Compound, Case, Method, Remark, W 4f core-level shift (CLS) referenced to the ideal bulk crystal [eV], Initial-state W 4f binding-energy shift with respect to the pristine crystal [eV], Screening contribution to the W 4f binding-energy shift with respect to the pristine crystal [eV]
2H-tungsten diselenide, "hydrogen interstitial neighboring oxygen substituting for selenium (H(i)–O(Se)), 2H polytype, at the measured lattice, charge +1, atom: W with 1 O at 2.19 Å and 5 Se at 2.51 to 2.53 Å, 2.2 Å from the defect", r2SCAN ΔSCF, "such values missed their lab check, which had only other elements", 0.68, 0.71, -0.03